DFT results

At the SCAN+rVV10 level, Ca4S3Se (Pm-3m) shows a computed energy gap of 2.69 eV.
At the TPSS level, SrCaPt2Ga4 intermetallic (Amm2) shows a computed energy gap of 0.00 eV.
According to r2SCAN meta-GGA, Ga2Al4PNAs4 (Cm) has an atomic volume of 20.0 Å^3/atom.
According to PET-OMat-S (machine-learned potential), Ag4CaP2 (silver calcium phosphide) (R-3m) (remark: without LO-TO splitting) has a maximum zone-center phonon frequency (no LO-TO splitting) of 210 cm^-1.